DFT results

compound	system	theory	remark	molecular adsorption energy (negative if bound) [eV]
amorphous Al2O3 surface bearing 7.2 OH groups per nm²	SiH4 adsorbed, slab cell with a surface area of 1.11 nm²	r²SCAN+rVV10	not checked against measurements; includes a surface proton's move; one patch of a glass that a learned potential made; the slab has a lower form	-0.46
amorphous Ta2O5 surface bearing 4.7 OH groups per nm²	bis(ethylcyclopentadienyl)ruthenium adsorbed on a full inhibitor layer of bis(dimethylamino)dimethylsilane (bound by SiMe2(NMe2)2 + H* → SiC4H12N* + C2H7N; 3.1 per nm²), slab cell with a surface area of 1.27 nm²	HSE06-D3(BJ)//r²SCAN+rVV10	not checked against measurements; one patch of a glass that a learned potential made; the slab has a lower form	-0.66
amorphous TiO2 surface bearing 4.1 OH groups per nm²	tetrakis(dimethylamido)hafnium adsorbed on a full inhibitor layer of aniline (bound by aniline + OH* → C6H6N* + H2O; 2.7 per nm²), less one molecule per cell,, slab cell with a surface area of 1.46 nm²	rev-vdW-DF2//r²SCAN+rVV10	not checked against measurements; one patch of a glass that a learned potential made	-1.94
clean (110) surface of tungsten	isopropoxodimethylaluminium adsorbed, slab cell with a surface area of 1.13 nm²	RPBE//r²SCAN+rVV10	not checked against measurements	-1.05
clean (0001) surface of ruthenium	HfCl4 adsorbed on a full inhibitor layer of acetic acid (bound by AcOH → C2H3O2* + ½ H2; 7.6 per nm²), less one molecule per cell,, slab cell with a surface area of 1.57 nm²	rev-vdW-DF2//r²SCAN+rVV10	not checked against measurements; the inhibitors move aside, over an unknown barrier	-0.82
clean (111) surface of copper	benzaldehyde adsorbed, slab cell with a surface area of 0.88 nm²	rev-vdW-DF2//r²SCAN+rVV10	this method missed its lab check on desorption	-0.46
amorphous Si3N4 film surface with NH2 and NH site densities of 4.3 and 4.3 nm⁻², respectively	tetrakis(dimethylamido)molybdenum adsorbed on a full inhibitor layer of acetylacetone (enol) (bound by Hacac + NH2* → C5H7O2* + NH3; 3.4 per nm²), less one molecule per cell,, slab cell with a surface area of 1.16 nm²	optB88-vdW//r²SCAN+rVV10	not checked against measurements; one patch of a glass that a learned potential made; the slab has a lower form	-1.26
a-HfO2 (6.7 OH/nm²) after dissociative adsorption of MoOCl4 into MoOCl3* and Cl*	H2 adsorbed, slab cell with a surface area of 1.19 nm²	HSE06-D3(BJ)//r²SCAN+rVV10	not checked against measurements; one patch of a glass that a learned potential made; the precursor's own reaction is doubtful; the reference surface relaxed to a lower form	-0.04
bare Mo(110)	MoO2Cl2 adsorbed on a full inhibitor layer of 2,2,6,6-tetramethyl-3,5-heptanedione (enol) (bound by Hthd → C11H19O2* + ½ H2; 1.3 per nm²), less one molecule per cell,, 1.54 nm² cell	rev-vdW-DF2//r²SCAN+rVV10	not checked against measurements	-4.45
bare TiN(100) surface	RuO4 adsorbed on a full inhibitor layer of benzotriazole (bound by benzotriazole → C6H4N3* + ½ H2; 5.0 per nm²), less one molecule per cell,, slab cell with a surface area of 1.78 nm²	rev-vdW-DF2//r²SCAN+rVV10	not checked against measurements; it binds more strongly between the inhibitors; the adsorbed precursor is ionized, so this holds only at about one per cell	-0.53
amorphous SiO2 after drying, with exposed, strained Si and a free OH coverage of 1.4 per nm²	(cyclopentadienyl)tris(dimethylamido)hafnium adsorbed, slab cell with a surface area of 1.45 nm²	rev-vdW-DF2//r²SCAN+rVV10	not checked against measurements; one patch of a glass that a learned potential made; the adsorbed molecule has a nearly broken bond; the slab has a lower form	-3.23
AlN(0001) with 0.75 ML NH2 + 0.25 ML NH3 on the surface Al atoms	(dimethylamino)trimethylsilane adsorbed, slab cell with a surface area of 1.00 nm²	r²SCAN+rVV10	not checked against measurements; the polar slab has an unscreened field	-0.62
Si(100)-(2×1), with one H on each dimer atom, carrying the product of Si-H* + RuCpEt(CO)2 → Si-RuEt(CO)2* + CpH	H2 adsorbed, slab cell with a surface area of 1.18 nm²	optB88-vdW//r²SCAN+rVV10	not checked against measurements; includes a rearrangement of the surface	-0.69
OH-terminated a-WO3 (4.1 OH/nm²) as a model for tungsten native oxide	trimethoxy(propyl)silane adsorbed, slab cell with a surface area of 1.46 nm²	ωB97M-V//r²SCAN+rVV10	not checked against measurements; one patch of a glass that a learned potential made	-1.26
OH-terminated wz-CoO(0001), 5.7 bridge-bonded OH per nm², a model for cobalt's native oxide	H2O adsorbed on a full inhibitor layer of acetylacetone (enol) (bound by Hacac + OH* → C5H7O2* + H2O; 2.8 per nm²), slab cell with a surface area of 1.40 nm²	r²SCAN+rVV10	this method missed its lab check on layers' densities and losses; includes a rearrangement of the surface	-1.06
amorphous MoO3, OH coverage 4.1 nm⁻² (native MoOx model)	dichlorobis(cyclopentadienyl)hafnium adsorbed, slab cell with a surface area of 1.46 nm²	HSE06-D3(BJ)//r²SCAN+rVV10	not checked against measurements; one patch of a glass that a learned potential made	-0.74
disordered RuO2 layer on Ru(0001), with 3.8 OH per nm² (a model of ruthenium's native oxide)	acetic acid adsorbed, 1.57 nm² cell	rev-vdW-DF2//r²SCAN+rVV10	not checked against measurements; its electronic state is in doubt; one patch of a glass that a learned potential made	-1.23
bare C54-TiSi2(001)	MoO2Cl2 adsorbed on a full inhibitor layer of ethanol (bound by EtOH → C2H5O* + H*; 5.1 per nm²), less one molecule per cell,, 1.57 nm² cell	optB88-vdW//r²SCAN+rVV10	not checked against measurements; the slab has a lower form	-1.87
clean (0001) surface of cobalt	trimethylaluminium adsorbed, slab cell with a surface area of 0.84 nm²	RPBE//r²SCAN+rVV10	not checked against measurements; a lower, reacted state exists; the adsorbed molecule has a nearly broken bond	-0.06
hydroxylated ZrO2(-111) in the monoclinic phase, with 4.5 bridging OH/nm²	bis(ethylcyclopentadienyl)ruthenium adsorbed, slab cell with a surface area of 1.33 nm²	rev-vdW-DF2//r²SCAN+rVV10	not checked against measurements	-0.88